We ran DFT-PBEsol on orthorhombic MgHgH3F in Amm2, orthorhombic (P = 2 GPa) and found that its longest H–X distance (X = first-shell neighbor) is 2.056 Å and its volumetric strain is -4.378 %.
We ran DFT-PBEsol on triclinic Li2ZnTiH8 in P-1, triclinic and found that its longest H–X distance (X = first-shell neighbor) is 2.332 Å.
When CaMg3H8 in Immm (at 4.5 GPa) is calculated with DFT-PBEsol, the longest H–X distance (X = first-shell neighbor) is 2.281 Å and the volumetric strain is -8.242 %.
We ran DFT-PBEsol on orthorhombic NaMgHBr2 in Pmmm, orthorhombic (P = 1.5 GPa) and found that its longest H–X distance (X = first-shell neighbor) is 1.830 Å and its volumetric strain is -4.205 %.